Task: estimate the r2SCAN result for the (11-20) surface of SrLaPt2As2 [P-3m1] (4.3 Å film).
Answer: density of states within about 0.2 eV of the Fermi energy 0.324 states/eV per atom

Task: estimate the OFR2 result for Ga2 Ir2 La1 Sr1 [P$\bar{3}$m1, no. 164].
Answer: density of states within about 0.2 eV of the Fermi energy 0.669 states/eV per atom